Calculated properties

Q: What does DFT (r2SCAN) give for orthorhombic SrSnO3 [Pnma, no. 62] (evaluated at temperature T = 600 K)?
A: The 50% thermal conductivity accumulation frequency is 68 1/cm and the 90% thermal conductivity accumulation frequency is 391 1/cm.

Q: What does DFT (r2SCAN) give for monoclinic CuRuTeO6 [C2/c, no. 15]?
A: The 1D u_rms(Cu) at 0 K is 0.047 Å, the 1D u_rms(Ru) at 0 K is 0.032 Å, the 1D u_rms(Te) at 0 K is 0.031 Å and the 1D u_rms(O) at 0 K is 0.055 Å.

Q: What does DFT (r2SCAN) give for Ge3(PO4)F3 [P1] (remark: signs depend on the cell's orientation)?
A: The ionic contribution to the electro-optic coefficient r13 is 3.61 pm/V, the ionic contribution to the electro-optic coefficient r31 is 2.40 pm/V, the ionic contribution to the electro-optic coefficient r62 is -2.41 pm/V, the ionic contribution to the electro-optic coefficient r42 is 1.95 pm/V, the ionic contribution to the electro-optic coefficient r11 is -2.44 pm/V and the ionic contribution to the electro-optic coefficient r12 is 1.87 pm/V.

Q: What does r2SCAN+rVV10 and r2SCAN give for Na3SmBr6 [R-3]?
A: The position of the strongest infrared absorption band is 161 1/cm, the IR intensity of the most intense mode is 385 km/mol, the infrared intensity sum is 1153 km/mol and the highest longitudinal-optic (LO) polar mode frequency is 214 1/cm.

Task: estimate the DFT (r2SCAN) result for hexagonal Mg2ZnBN3 [P6_3/mmc, no. 194] (evaluated at temperature T = 300 K).
Answer: 50% thermal conductivity accumulation frequency 122 1/cm and 90% thermal conductivity accumulation frequency 258 1/cm

Task: estimate the DFT (r2SCAN) result for NASICON-type RbZr2(AsO4)3 (remark: without LO-TO splitting).
Answer: maximum zone-center phonon frequency (no LO-TO splitting) 1009 1/cm

Task: estimate the hybrid DFT (HSE06) result for holes in TbMoO4Cl [C2/m].
Answer: Seebeck coefficient S at T = 900 K and doping concentration 1e+18 cm⁻³ 763 μV/K, Seebeck coefficient S at T = 900 K and doping concentration 1e+19 cm⁻³ 565 μV/K, Seebeck coefficient S at T = 900 K and doping concentration 1e+20 cm⁻³ 365 μV/K and Seebeck coefficient S at T = 900 K and doping concentration 1e+21 cm⁻³ 159 μV/K

Q: What does r2SCAN + SOC give for holes in itsiite (Ba2CaSi4B2O14) (remark: The holes are so heavy that they may hop rather than move in bands, which the calculation assumes)?
A: The Seebeck coefficient S at T = 900 K and doping concentration 1e+18 cm⁻³ is 868 μV/K, the Seebeck coefficient S at T = 900 K and doping concentration 1e+19 cm⁻³ is 669 μV/K, the Seebeck coefficient S at T = 900 K and doping concentration 1e+20 cm⁻³ is 471 μV/K and the Seebeck coefficient S at T = 900 K and doping concentration 1e+21 cm⁻³ is 269 μV/K.

Q: What does r2SCAN+rVV10 give for hexagonal MnMoSe4 [P-6m2, no. 187] (evaluated at temperature T = 300 K)?
A: The lattice thermal conductivity κ_L of an individual 100 nm crystallite along the a axis is 18 W/mK, the single-grain lattice thermal conductivity κ_l (b axis, 100 nm grain) is 18 W/mK and the lattice thermal conductivity κ_L of an individual 100 nm crystallite along the c axis is 0.72 W/mK.

Task: estimate the r2SCAN and PBEsol+U result for orthorhombic Zn4MnSe4S [Imm2, no. 44].
Answer: highest longitudinal-optic (LO) polar mode frequency 313 1/cm

Q: What does DFT (r2SCAN) give for anti-CdI2-type Ti2O?
A: The average linear thermal expansion coefficient at 1000 K is 9.5 ×10⁻⁶ K⁻¹ and the average linear thermal expansion coefficient at 1300 K is 9.7 ×10⁻⁶ K⁻¹.

Task: estimate the DFT (r2SCAN) result for orthorhombic Mg6Ge2Si [Immm, no. 71] (evaluated at temperature T = 300 K).
Answer: phononic part of the thermal conductivity 6.7 W/mK, k_L (no isotope scattering) 7.0 W/mK, lattice thermal conductivity including grain-boundary scattering (100 nm grains) 4.6 W/mK, lattice component of thermal diffusivity 3.8 mm²/s, isochoric heat capacity per unit volume 1.77 MJ/(m³ K) and C_v-weighted anharmonic phonon linewidth as % of frequency 1.2

Task: estimate the r2SCAN + SOC result for electrons in trigonal Dy2O2(CN2) [P-3m1, no. 164].
Answer: maximum S²σ/τ at 300 K 7.0 ×10¹⁰ W/(m K² s), maximum S²σ/τ at 600 K 21 ×10¹⁰ W/(m K² s) and maximum S²σ/τ at 900 K 35 ×10¹⁰ W/(m K² s)

Task: estimate the r2SCAN + SOC result for LaCuOTe [P4/nmm].
Answer: intrinsic electron or hole concentration at 600 K 1.2e+14 per cm³ and intrinsic electron or hole concentration at 900 K 1.9e+16 per cm³

Task: estimate the DFT (r2SCAN) result for orthorhombic CaFeOSe [Pnma, no. 62].
Answer: avg. on-site spring constant k of Ca 95 N/m, avg. on-site spring constant k of Fe 162 N/m, avg. on-site spring constant k of O 178 N/m and avg. on-site spring constant k of Se 94 N/m

Q: What does HSE06 + SOC give for electrons in Sr2CuGaO3S [P4/nmm]?
A: The maximum S²σ/τ at 300 K is 2.3 ×10¹⁰ W/(m K² s), the maximum S²σ/τ at 600 K is 5.9 ×10¹⁰ W/(m K² s) and the maximum S²σ/τ at 900 K is 9.7 ×10¹⁰ W/(m K² s).

Task: estimate the r2SCAN+U and HSE06 result for triclinic Mg10FeO11 [P-1, no. 2].
Answer: highest longitudinal-optic (LO) polar mode frequency 716 1/cm

Q: What does r2SCAN + SOC give for monoclinic AuGeAs [C2, no. 5] (remark: The undoped crystal's own electrons and holes change the coefficient by 10 μV/K or more up to 10¹⁹ per cm³ at 600 K and up to 10²⁰ at 900 K, and the second set's often at heavier doping and lower temperature too. Those values hang on the gap, and on giving electrons and holes the same relaxation time. r2SCAN usually makes a gap too narrow. HSE06 gives these bands a gap of 0.46 eV)?
A: The 300 K thermoelectric power (TEP) without doping is -97 μV/K, the 600 K thermoelectric power (TEP) without doping is -15 μV/K and the 900 K thermoelectric power (TEP) without doping is 11 μV/K.

Task: estimate the DFT (r2SCAN) result for X1-La2SiO5.
Answer: volume 15 Å³ per atom

Q: What does DFT (r2SCAN) give for WSb2O6 [P21]?
A: The 1D u_rms(W) at 0 K is 0.028 Å, the 1D u_rms(Sb) at 0 K is 0.037 Å and the 1D u_rms(O) at 0 K is 0.059 Å.

Q: What does DFT (r2SCAN) give for Ba2TiO4 [P21/c]?
A: The a-axis CTE at 300 K is 3.8 ×10⁻⁶ K⁻¹, the axial thermal expansivity (1/b)(db/dT) at 300 K is 11.8 ×10⁻⁶ K⁻¹ and the linear thermal expansion coefficient along the c axis at 300 K is 26.0 ×10⁻⁶ K⁻¹.

Q: What does DFT (r2SCAN) give for tetragonal TiSnO4 [I4_1md, no. 109]?
A: The rms displacement of O along one axis at 0 K is 5.3 pm, the rms displacement of O along one axis at 300 K is 7.1 pm, the rms displacement of Ti along one axis at 0 K is 4.1 pm, the rms displacement of Ti along one axis at 300 K is 7.2 pm, the rms displacement of Sn along one axis at 0 K is 3.0 pm and the rms displacement of Sn along one axis at 300 K is 5.6 pm.

Task: estimate the DFT (r2SCAN) result for rhombohedral Li6TeO6 [R-3, no. 148].
Answer: heat capacity per unit mass at constant volume and 298 K 0.877 kJ/(kg K)

Q: What does DFT (r2SCAN) give for orthorhombic BaLaON [Pca2_1, no. 29] (evaluated at temperature T = 600 K)?
A: The cutoff frequency for 50% of the phonon heat transport in 100 nm grains is 59 1/cm and the cutoff frequency for 90% of the phonon heat transport in 100 nm grains is 126 1/cm.